First-principles data

Hf5Al2N3 [#166]; r²SCAN, for the best-conducting or the mean polarisation (remark: above a zero of ε1 at 0.99 eV that is too damped to count); lowest plasmon energy (best-conducting or mean polarization) 15.74 eV
YBaTe2 [#194]; r²SCAN, for the best-conducting or the mean polarisation; lowest plasmon energy (best-conducting or mean polarization) 11.14 eV
PdCa3Sr [#123], wavelength: 633, thickness: 10; PBEsol, for the best-conducting or the mean polarisation; lowest plasmon energy (best-conducting or mean polarization) 9.04 eV
SrPdGe3 [I4mm]; r²SCAN, for the best-conducting or the mean polarisation; lowest plasmon energy (best-conducting or mean polarization) 14.10 eV
W3NaO9 [#164], wavelength: 633, thickness: 10; r²SCAN, for the best-conducting or the mean polarisation; lowest plasmon energy (best-conducting or mean polarization) 1.74 eV
AlMgLi2 [#216]; r²SCAN, for the best-conducting or the mean polarisation; lowest plasmon energy (best-conducting or mean polarization) 1.61 eV
BiAcTe [#139]; r²SCAN, for the best-conducting or the mean polarisation; lowest plasmon energy (best-conducting or mean polarization) 12.93 eV
Cd2La2SrH2 [#139], wavelength: 633, thickness: 10; r²SCAN, for the best-conducting or the mean polarisation; lowest plasmon energy (best-conducting or mean polarization) 8.16 eV
SrSb2SeF [#11]; r²SCAN, for the best-conducting or the mean polarisation (remark: above a zero of ε1 at 0.20 eV that is too damped to count); lowest plasmon energy (best-conducting or mean polarization) 14.76 eV
Ir2ZnGe3 [Pn-3m]; r²SCAN, for the best-conducting or the mean polarisation; lowest plasmon energy (best-conducting or mean polarization) 21.52 eV
Pt2Ca2Sb [#15]; r²SCAN, for the best-conducting or the mean polarisation (remark: above a zero of ε1 at 3.10 eV that is too damped to count); lowest plasmon energy (best-conducting or mean polarization) 12.91 eV
Ti4PbCl4 [#164]; r²SCAN, for the best-conducting or the mean polarisation; lowest plasmon energy (best-conducting or mean polarization) 4.57 eV